{"compound": "hexagonal Ti2InN", "space_group": "P63/mmc, no. 194", "method": "r²SCAN+D3(BJ)", "electronic DOS in a window of about ±0.4 eV centered on the Fermi energy [states/eV per atom]": 0.490}
{"compound": "tetragonal TaNi14Ga", "space_group": "P4/mmm, no. 123", "method": "r²SCAN+rVV10", "electronic DOS in a window of about ±0.4 eV centered on the Fermi energy [states/eV per atom]": 0.950, "spin polarization around the Fermi energy [%]": -65.44, "maximum local spin moment [Bohr magnetons]": 0.979}